DFT results

DFT-LDA predicts that La2AlSi (P2_1/m) has a mean density of states in a window of roughly ±0.2 eV centred on EF of 0.963 states/eV per atom. HSEsol predicts that the (10-10) surface of MgNi2In (P63/mmc) (3.7 Å film) has a mean density of states in a window of roughly ±0.2 eV centred on EF of 0.547 states/eV per atom.